Simulation summary

* amorphous indium-zinc oxide (5:1 In:Zn), O atom (bonded to 4 In at 2.10 to 2.49 Å), pristine structure from quench run 6: r2SCAN (remark: such values missed their lab check; a learned potential made the glass) nuclear quadrupole coupling constant C_Q of ¹⁷O -3.11 MHz, asymmetry parameter η of the electric field gradient tensor 0.76
* amorphous indium gallium zinc oxide with an atomic ratio of In:Ga:Zn = 1:4:1, O atom (of a hydroxyl; neighbours Ga at 1.93 Å (which has 5 O), In at 2.30 Å (6 O); H at 0.967 Å; 0.97 Å from the defect) at interstitial H (charge +1; as a hydroxyl; nearest metals Ga at 2.4 Å, In at 2.8 Å, Ga at 2.8 Å, Ga at 3.0 Å and In at 3.1 Å): LAK on r²SCAN geometries (remark: such values missed their lab check; a learned potential made the glass; the sign means little, as η is near 1) nuclear quadrupole coupling constant C_Q of ¹⁷O 7.31 MHz, asymmetry parameter η of the electric field gradient tensor 0.90
* amorphous indium gallium zinc oxide with an atomic ratio of In:Ga:Zn = 2:3:1, O atom (bonded to 2 In and 2 Ga; 3.52 Å from the defect) at an O vacancy (charge +2; the missing O was bonded to 4 In; nearest metals In at 2.2 Å, In at 2.4 Å, In at 2.6 Å, Ga at 2.7 Å and In at 2.8 Å): HSE06 on r²SCAN geometries (remark: such values missed their lab check; a learned potential made the glass; the sign means little, as η is near 1) nuclear quadrupole coupling constant C_Q of ¹⁷O -2.89 MHz
* amorphous gallium-zinc oxide (1:1 Ga:Zn), O atom (bonded to 1 Ga and 2 Zn at 1.83 to 1.96 Å), pristine structure from quench run 5: HSE06 on r²SCAN geometries (remark: such values missed their lab check; a learned potential made the glass; the sign means little, as η is near 1) nuclear quadrupole coupling constant C_Q of ¹⁷O -5.11 MHz
* amorphous indium gallium zinc oxide with an atomic ratio of In:Ga:Zn = 3:2:1, O atom (bonded to 3 In and 1 Zn; 2.69 Å from the defect) at an O vacancy (charge 0; the missing O was bonded to 3 In; nearest metals In at 1.7 Å, In at 2.0 Å, In at 2.3 Å, Ga at 3.0 Å and Ga at 3.5 Å): r2SCAN (remark: such values missed their lab check; a learned potential made the glass) nuclear quadrupole coupling constant C_Q of ¹⁷O 3.42 MHz, asymmetry parameter η of the electric field gradient tensor 0.49
* amorphous indium-gallium oxide (2:1 In:Ga), O atom (bonded to 3 In and 1 Ga at 1.84 to 2.51 Å), pristine structure from quench run 8: HSE06 on r²SCAN geometries (remark: such values missed their lab check; a learned potential made the glass) nuclear quadrupole coupling constant C_Q of ¹⁷O -3.33 MHz